First-principles data

[DFT-r2SCAN] W2B [Cmcm]: crystal density = 17.12 g/cm^3, signed distance to the hull of all other phases (positive above) = 26 meV/atom, cohesive energy per atom = 7.61 eV per atom, DOS at the Fermi level = 0.36 per eV per atom; vs measured: W2B (γ, tetragonal, I4/mcm): density = 17.14 g/cm³
[r2SCAN+rVV10] L21 AlMnNi2: crystal density = 6.97 g/cm^3, signed distance to the hull of all other phases (positive above) = -15 meV/atom, cohesive energy per atom = 4.75 eV per atom, DOS at the Fermi level = 0.76 per eV per atom